Simulation summary

HfAu₃ [Pmmn] by PBEsol with spin–orbit coupling -> ρ (I ∥ a) at 300 K 23 μΩ cm, b-axis resistivity at 300 K 16 μΩ cm, resistivity parallel to c at 300 K 38 μΩ cm
CaYAgTe₂Se [Cmcm] by r2SCAN+rVV10 -> rms displacement of Ag along the a axis at 298 K 0.134 Å, u_rms(Ag) along b at 298 K 0.123 Å, Ag c-axis RMS displacement at 298 K 0.125 Å, rms displacement of Ca along the a axis at 298 K 0.116 Å, u_rms(Ca) along b at 298 K 0.128 Å, Ca c-axis RMS displacement at 298 K 0.161 Å